DFT results

MgSc2Fe in P4/mmm (+2% biaxial strain in the (001) plane, other dimensions held) was studied in r²SCAN (remark: without LO-TO splitting), where its maximum zone-center phonon frequency (no LO-TO splitting) equals 284 cm-1.

Sn4Ge4SeSTe6 in P-1, No. 2 was studied in r²SCAN, where its a equals 7.442 Å, its unit-cell parameter b equals 8.544 Å, its cell length c equals 8.630 Å, its theoretical density equals 6.051 g/cc and its average nearest-neighbor distance equals 2.880 Å.